[rev-vdW-DF2] NaAlSe₂(110) surface (space group I-42d, no. 122), 9.4 Å film: calculated smallest direct gap = 2.614 eV
[HISS] AgAt (space group F-43m): calculated smallest direct gap = 1.837 eV